{"formula": "ordered Sn₀.₅Ge₀.₅Se", "case": "2D sheet, +1.6% uniaxial strain in its plane, at right angles to a shortest lattice vector", "xc": "GGA-PBEsol", "strain energy per atom [meV/atom]": 0.574, "σ_2D (uniaxial, tensile positive) [N/m]": 0.297}
{"formula": "C14 Laves phase NbFe₂", "case": "+2% biaxial strain in the (0001) plane, other dimensions held", "xc": "WC", "magnetization M [μB per atom]": 0.81}